the reaction Ru(PF3)* → Ru* + PF3* on Ru(0001) by optB88-vdW//rev-vdW-DF2 (remark: this method puts whole depositions too far uphill; a bond is so stretched that an adsorbate may be little more than its pieces; a ligand is bound by another atom than usual) => reaction energy for separately adsorbed reactants and products -0.04 eV
H atom transfer from adsorbed CH<sub>2</sub>OH to the Al-terminated Al<sub>3</sub>Ti(110) surface, leaving CHOH* by optB88-vdW//rev-vdW-DF2 (remark: not checked against measurements) => reaction energy for separately adsorbed reactants and products 0.71 eV